DFT results

1. SiCl4 adsorbed on Si(111), with one CH3 on each top Si atom, coverage 0.87 per nm², intact: r²SCAN+rVV10 deformation energy of the surface 0.00 eV, deformation energy of the adsorbate 0.00 eV, interaction energy of the deformed adsorbate and surface -0.32 eV, nonlocal dispersion term of the adsorption energy -0.23 eV, zero-point energy change on adsorption 0.01 eV, highest harmonic wavenumber of the adsorbate 614 cm-1